Simulation summary

Within r2SCAN+rVV10, As substituting for Mg in akimotoite (MgSiO3) (R-3) (1 in 8) is found to have a substitution energy E_sub of 9.34 eV.
A Lu substitutional on Mg in magnesium aluminate spinel (Fd3̄m) (1 out of 8) was studied in r2SCAN+rVV10, where its substitution energy E_sub equals 2.80 eV.
Within hybrid DFT (HSE06), Bi substituting for Ge in Ca4Ag3Ge (R-3m) (1 in 4) is found to have a substitution energy E_sub of -0.60 eV.
Within rMS-RPBEl, a Zr substitutional on Ta (14-fold site) in Ta₂Se (P4/nmm) (1 out of 16) (remark: doubtful: it includes the strain energy of another functional's geometry) is found to have a substitution energy E_sub of 0.17 eV.
Within BLYP, an Y substitutional on Nb in A15 niobium-tin (1 out of 24) (remark: doubtful: it includes the strain energy of another functional's geometry) is found to have a substitution energy E_sub of 0.40 eV.
A Ti substitutional on Ta in TaRhNiZn (I4̄m2) (1 out of 8) was studied in hybrid DFT (HSE06), where its substitution energy E_sub equals -0.77 eV.
A Zn substitutional on Fe in FePt₅ (P6̄2m) (1 out of 6) was studied in DFT (PBEsol), where its substitution energy E_sub equals -0.38 eV.
Within vdW-DF-cx, a Mn substitutional on Ru in RuAl₂ (Fddd) (1 out of 16) (remark: doubtful: it includes the strain energy of another functional's geometry) is found to have a substitution energy E_sub of 1.66 eV.
Ge substituting for As (site 1 of 2) in RuAsSe (P21) (1 in 12) was studied in DFT (r2SCAN), where its substitution energy E_sub equals 0.96 eV.
Within hybrid DFT (HSE06), a Ba substitutional on Sr in Sr₂CoPdN (P4/mmm) (1 out of 12) is found to have a substitution energy E_sub of 0.25 eV.
Within DFT (r2SCAN), a Ni substitutional on Ti in Ruddlesden–Popper Sr₃Ti₂O₇ (I4/mmm) (1 out of 4) is found to have a substitution energy E_sub of 8.13 eV.
Within DFT (r2SCAN), a Pt substitutional on Ni in MnNiN₂ (I4̄2d) (1 out of 8) is found to have a substitution energy E_sub of 1.57 eV.
Bi substituting for Sb (site 1 of 2) in Ti11Sb5 (C2) (1 in 10) was studied in TM (remark: doubtful: it includes the strain energy of another functional's geometry), where its substitution energy E_sub equals 1.29 eV.
Within vdW-DF, a Cl substitutional on F (site 4 of 6) in MgBi₂F₁₂ (P1̄) (1 out of 24) (remark: doubtful: it includes the strain energy of another functional's geometry) is found to have a substitution energy E_sub of 2.11 eV.
Within hybrid DFT (HSE06), a Se substitutional on N in Li₈N₂Te (I4₁md) (1 out of 8) is found to have a substitution energy E_sub of -0.27 eV.
Within MACE-MPA-0 (machine-learned potential), an Au substitutional on Hg in silver tetraiodomercurate (Ag₂HgI₄) (P4̄2m) (1 out of 4) is found to have a substitution energy E_sub of 0.95 eV.
A Ta substitutional on Mo in β-molybdenum digermanide (I4/mmm) (1 out of 9) was studied in hybrid DFT (HSE06), where its substitution energy E_sub equals 0.12 eV.
Within rev-vdW-DF2, Cd substituting for Al in AuAl (P-31m) (1 in 18) (remark: doubtful: it includes the strain energy of another functional's geometry) is found to have a substitution energy E_sub of 0.92 eV.
Bi substituting for Te (site 4 of 5) in Pt5S2Se3Te5 (P3m1) (1 in 15) was studied in OFR2 (remark: doubtful: it includes the strain energy of another functional's geometry), where its substitution energy E_sub equals 0.04 eV.
Cd substituting for Ag in Rb3KAg2P2 (Pm) (1 in 8) was studied in r2SCAN+rVV10, where its substitution energy E_sub equals 0.82 eV.
A Si substitutional on P (site 4 of 4) in InAl₂BP₄ (Pm) (1 out of 16) was studied in DFT (r2SCAN), where its substitution energy E_sub equals 1.22 eV.
Within r2SCAN+SOC, a Ta substitutional on Ca in Sr₂CaAu₂ (P4/mbm) (1 out of 6) (remark: doubtful: it includes the strain energy of another functional's geometry) is found to have a substitution energy E_sub of 3.38 eV.
Within DFT (r2SCAN), a Pt substitutional on Co (next to 4 Co, 4 Ru and 4 Ta) in Ta₂Ru₃Co₃ (P4mm) (1 out of 12) is found to have a substitution energy E_sub of -1.28 eV.
A Cd substitutional on Li in LiBa₂AgP₂ (P6̄m2) (1 out of 4) was studied in DFT (PBEsol), where its substitution energy E_sub equals 0.95 eV.